Calculated properties

- F on O's site in amorphous In-Zn oxide (In:Zn = 1:2): HSE06 (remark: a learned potential made the glass; not checked against measurements; some of the neutral vacancies are shallow in r2SCAN, and may ionise in a larger cell) standard deviation over sites of the Fermi level, counted upwards from the conduction band minimum, at which the ion takes two electrons and parts into a neutral O vacancy and a distant ion (charge +1) 0.24 eV
- single Cl-for-O substitution in amorphous-phase Ga2O3: DD-PBE0 (remark: a learned potential made the glass; not checked against measurements) standard deviation over sites of the Fermi level, counted upwards from the conduction band minimum, at which the ion takes two electrons and parts into a neutral O vacancy and a distant ion (charge +1) 0.16 eV